First-principles data

Q: What does DFT-r2SCAN give for LuNiGa₂ in Cmcm?
A: The ⟨σ_abs⟩/V over the 700–1350 nm band for a small sphere in H₂O is 5.2 μm² per μm³ and the ⟨σ_abs⟩/V over the 400–700 nm band for a small sphere in H₂O is 15.7 μm² per μm³.

Q: What does DFT-HSE06 give for SnWO4 in I41/a?
A: The total magnetic moment per atom is 0.00 μ_B/atom.

Q: What does DFT-HSE06 give for SrZrN₂ in R3̄m?
A: The theoretical min. direct gap is 1.72 eV.

Q: What does r²SCAN+rVV10 give for RaSrAs₂ in P6₃/mmc?
A: The theoretical band gap is 0.07 eV.

Q: What does DFT-HSE06 give for Tl₃TaS₄ in I4̄3m?
A: The total magnetic moment per atom is 0.00 μ_B/atom.

Q: What does r²SCAN+rVV10 give for AgPO₃ in P2₁/c?
A: The theoretical band gap is 2.22 eV.

Q: What does r²SCAN+U give for FeVO₄-IV?
A: The ΔEf is -2.04 eV/atom.
When FeVO4 (P-1) is measured, the formation enthalpy is -277.72 kcal/mol, or -2.0072 eV/atom (298 K).

Task: estimate the DFT-r2SCAN result for Ti₃Co₅Ni₁₅P₆ in R3m.
Answer: signed spin polarisation of the current (majority +, minority −) -3 %, minimum plasma energy ħω_p over all directions 1.16 eV, max. eigenvalue of the ωp tensor 1.30 eV, ρλ figure of merit 42.5 10⁻¹⁶ Ω m², ρλ along the best axis 39.8 10⁻¹⁶ Ω m² and worst-axis ρλ product 49.3 10⁻¹⁶ Ω m²

Task: estimate the r²SCAN with independent particles and HSE06's gap, at 589 nm result for alpha-NbO(PO₄).
Answer: double refraction at 589 nm (if that is longer than the direct-gap wavelength) 0.099 and index of refraction at λ = 589 nm (if hν is below the direct bandgap) 1.97

Q: What does DFT-r2SCAN give for Ba₂HgAs₂ in Pmmn?
A: The ΔEf is -1.08 eV/atom.

Task: estimate the DFT-r2SCAN result for Lu₂CdO₂Br₄ in P3̄m1.
Answer: volume 23.5 Å3/atom

Q: What does DFT-HSE06 give for LiInSn2Se4 in C2/m?
A: The theoretical band gap is 0.16 eV.

Task: estimate the r²SCAN+rVV10 result for PbGe2Se2S in Ama2.
Answer: total magnetic moment per atom 0.00 μ_B/atom

Q: What does DFT-r2SCAN give for ScHfN₂ in R3̄m?
A: The transparency bandwidth above the lowest plasmon energy is 0.48 eV, the photon-energy span of the hyperbolic band is 0.00 eV, the CIELAB chroma is 99, the L* value is 89, the a* (redness/greenness) is -8 and the yellowness (b*) is 99.

Task: estimate the DFT-PBEsol result for BaBi2Sb in P4/mmm (wavelength: 633, thickness: 10).
Answer: CIELAB chroma 6, fraction of incident solar radiation absorbed by a flat surface 25 %, light transmittance τv of a layer of thickness 10 nm under daylight illumination 29 %, photon-energy span of the hyperbolic band 0.00 eV and polarization-dependent reflectance difference (633 nm) 5 points

Q: What does DFT-HSE06 give for Ca₅P₃H in P6₃/mcm?
A: The ΔEf is -1.17 eV/atom.